DFT results

LAK on r2SCAN geometries gives an In atom (neighbours O at 2.08, 2.14, 2.21, 2.26 and 2.28 Å; H at 1.89 Å; nearest metal Zn at 3.02 Å; 1.89 Å from the defect) at an O vacancy holding two H (charge 0; as two H on metals; the missing O was bonded to 3 In and 1 Zn; nearest metals Zn at 1.9 Å, In at 2.2 Å, In at 2.2 Å, In at 2.3 Å and Zn at 3.0 Å) in amorphous InGaZnO4 (remark: such values missed their lab check, which had only other elements; a learned potential made the glass) a quadrupole coupling C_Q of ¹¹⁵In of 216 MHz and a field-gradient asymmetry η of 0.08. RPBE//rev-vdW-DF2 predicts that Mo adatom on the Si-terminated (110) surface of Mo5Si3 (remark: the same calculation in rev-vdW-DF2 missed its lab check) has a formation energy (against Mo(s)) of 1.41 eV. ωB97X-D3(BJ) predicts that gaseous SiH2⁺ (doublet, cation of: silylene) has a harmonic wavenumber (mode 1 of 3 in ascending order) of 915 cm-1, a harmonic wavenumber (mode 2 of 3 in ascending order) of 2198 cm-1 and a harmonic wavenumber (mode 3 of 3 in ascending order) of 2271 cm-1. r2SCAN+rVV10//rev-vdW-DF2 gives the reaction TiCpNCl* → TiNCl* + (Cp)* on N/Ti-terminated TiN(100) (remark: the same calculation in rev-vdW-DF2 missed its lab check; DFT didn't follow the whole path) an activation barrier from the adsorbed reactant of 1.30 eV. ωB97M-V/C-PCM//B3LYP-D4 gives the aq. reaction producing NH3 + SiF(NH2)2(NHSiH3) from HF + Si(NH2)3(NHSiH3) (pure water as a continuum only, non-dissociated solutes at 1 mol/L) (remark: checked against only a few measurements) a Gibbs energy of reaction at 25 °C of -95.0 kJ/mol. ωB97M-V//ωB97X-D3(BJ) predicts that the gas-phase formation of MoO(SiCl3)Cl2 and HCl from MoOCl3 and SiHCl3 by silylation (remark: not checked against measurements) has an activation enthalpy at 298 K (from separated reactants, doublet path) of 124.4 kJ/mol. harmonic transition-state theory on r2SCAN+rVV10//rev-vdW-DF2 gives the reaction RuCp(CO)2* → RuCp(CO)* + CO* on Ru(10-11) (remark: the same calculation in rev-vdW-DF2 missed its lab check on barriers) a log10 of the forward rate constant in s⁻¹ (200 °C) of 11.7, a log10 of the forward rate constant in s⁻¹ (300 °C) of 12.0, a log10 of the forward rate constant in s⁻¹ (400 °C) of 12.2 and a log10 of the backward rate constant in s⁻¹ (300 °C, per site at unit coverages) of 7.8. scalar-relativistic MP2 gives the Cu–Bi pair (neutral atoms, isolated) (ΔE = E_pair − ΣE_atom, lowest electronic state identified) (remark: not checked against measurements; lacks spin-orbit coupling, which matters here) an interaction energy (1.8 Å apart) of 3.210 eV, an interaction energy (2 Å apart) of -0.144 eV and an interaction energy (2.2 Å apart) of -1.381 eV. LAK + Landauer transport gives the Al-terminated θ-CuAl2(110) / 1 atomic plane of rock-salt TiN(001) / Al-terminated θ-CuAl2(110) junction (films in order from the bottom, supercell of 5/12/5 surface cells, strained ≤ 2.8% to match, close-packed rows of each film at 16° then 16° to those of the film below) (remark: the same calculation in r2SCAN missed its lab check on sharp joins of pure metals; an idealized interface; may not be converged) a specific resistance of 1.97 fΩ m², a mean electron reflection probability of 63.4 % and a Landauer conductance per area of 0.3211 ×10¹⁵ S/m². harmonic transition-state theory on RPBE//rev-vdW-DF2 gives the elementary step SiH2OCH3* + * → CH3O* + SiH2* on Si-terminated NbSi2(10-12) a log10 of the backward rate constant in s⁻¹ (300 °C, per site at unit coverages) of 8.0. r2SCAN+rVV10 gives tetragonal HfO2:Mg,Ta (P42/nmc, 6.25% Mg and 12.5% Ta relative to all cations) (no applied stress, one SQS realization with cell contents Hf26Ta4Mg2O64) (remark: the tetragonal cell is distorted, and is tetragonal only on average) an effective coordination number of Ta of 6.1, a mean bond length of Ta of 2.016 Å, an effective coordination number of Hf of 6.5, a mean bond length of Hf of 2.127 Å, an effective coordination number of Mg of 5.0 and a mean bond length of Mg of 2.065 Å. r2SCAN+rVV10 gives silanol-terminated α-cristobalite SiO2(101) (4.9 single silanols/nm²) with 1.2 OH/nm² replaced by F (1.63 nm² surface cell) a mean Bader charge before the modification (surface Si bonded to 1 F of the added atoms) of 3.35 e, a mean Bader charge after the modification (surface Si bonded to 1 F of the added atoms) of 3.37 e, a mean length of the intact back bonds to O before the modification (surface Si bonded to 1 F of the added atoms) of 1.618 Å and a mean length of the intact back bonds to O after the modification (surface Si bonded to 1 F of the added atoms) of 1.609 Å.